Calculated properties

* Mn4GaGeC2 (P-6m2): r2SCAN saturation magnetisation μ_0M_s 0.61 T, spin polarization P at the Fermi energy -18 %
* Sr3ZnIrO6 (C2/c): r2SCAN hydrostatic pressure coefficient of the energy gap -8.9 meV/GPa, calculated hydrostatic deformation potential of the gap (dE_g/dlnV) 1.05 eV, calculated volume deformation potential of the minimum direct band gap 0.82 eV, logarithmic volume derivative of the magnetic moment 0.08, inverse volume compressibility 118 GPa
* La4Mn3RuSi4 (P-4m2): r2SCAN mean Bader charge on lanthanum atoms 1.17 e, mean Bader charge on manganese atoms 0.34 e, mean Bader charge on ruthenium atoms -0.98 e, mean Bader charge on silicon atoms -1.18 e
* LaMgPdGa2 (Imm2): r2SCAN magnitude of the Mg quadrupole coupling constant 2.57 MHz, frequency of the uppermost Mg NQR line 0.690 MHz, palladium electric field gradient (V_zz) 8.51 ×10²¹ V/m², EFG asymmetry parameter η at the Pd site 0.06, magnitude of the Pd quadrupole coupling constant 136 MHz, frequency of the uppermost Pd NQR line 40.7 MHz
* LaGeO3Cl (C2/m): r2SCAN with spin–orbit coupling hole-band spin splitting 0.00 meV, coefficient α of the SOC-induced valence-band spin splitting 0.00 eV Å, conduction-band spin splitting 0.00 meV, linear spin-splitting coefficient of the conduction band 0.00 eV Å
* Y2RhPtSi4 (Amm2): r2SCAN DOS at the Fermi level (SOC included) 0.32 per eV per atom, E_coh with spin-orbit coupling 5.66 eV atom⁻¹
* Ca2ZnGe3 (Pmm2): r2SCAN shortest Zn–Ge bond length 2.40 Å, nearest-neighbour spacing d(Ge–Ge) 2.44 Å, shortest Ca–Ge bond length 3.16 Å
* Ru2O5 (C2/m): r2SCAN maximum sphere-projected spin moment 1.05 μB
* Cm3SbO7 (Cmcm): r2SCAN conduction-band effective mass 0.45 m0
* YTi2TaO8 (C2/m): r2SCAN formation energy -3.35 eV atom⁻¹
* LiPuO2(PO4) (P-1): r2SCAN+U mean Bader charge on lithium atoms 0.92 e, mean Bader charge on plutonium atoms 2.83 e, mean Bader charge on phosphorus atoms 3.88 e, mean Bader charge on oxygen atoms -1.27 e
* Pd3Au2In2 (R-3m): r2SCAN stiffness matrix element C11 191 GPa, stiffness matrix element C12 122 GPa, stiffness matrix element C13 58.2 GPa, stiffness matrix element C33 178 GPa, stiffness matrix element C44 16.8 GPa, stiffness matrix element C14 20.5 GPa
* BaCaAg4 (P6/mmm): r2SCAN bulk modulus 43 GPa
* MgGeS3 (C2/m): r2SCAN+rVV10 valence-band hole effective mass at an angle of 5° to the reciprocal axis c* 0.86 m0, m_h at 5° to [100] 1.7 m0, hole mass along the b-axis 2.4 m0
* Sr2PdIn6 (P-3m1): r2SCAN width of the photon-energy range with hyperbolic dispersion 0.00 eV, average imaginary part of the interband relative permittivity (800–2500 nm) 51
* SrLaMnN4 (P21/m): r2SCAN hole mass along the b-axis 2.9 m0, effective mass of holes at 17° to the bc-plane normal 3.8 m0, hole effective mass at 17° from the c axis 5.5 m0